{"formula": "In3SbS2", "sg": "Immm, No. 71", "case": "at 0.5 GPa", "xc": "SevenNet-0 (machine-learned potential)", "remark": "doubtful: it relaxed to a cell whose proportions differ from the given one's by over 8%", "wavenumber of the lowest-lying optical phonon at the Brillouin zone centre (negative if imaginary) [cm⁻¹]": -85.97}
{"formula": "CsRb4Cl5", "sg": "Immm", "xc": "r²SCAN+D3(BJ)-ATM", "electron band mass [m0]": 0.43}
{"formula": "ZnO", "sg": "I4cm, No. 108", "case": "-4.5% biaxial strain in the (110) plane, other dimensions held", "xc": "DD-r²SCANH", "calculated minimum direct band gap [eV]": 3.550, "measured": "unstrained ZnO (P63mc): band gap 3.35 eV (300 K)"}
{"formula": "LuZnPO", "sg": "R-3m, No. 166", "case": "on the lattice of LaZnPO", "xc": "r²SCAN", "wavenumber of the lowest-lying optical phonon at the Brillouin zone centre (negative if imaginary) [cm⁻¹]": 55.23}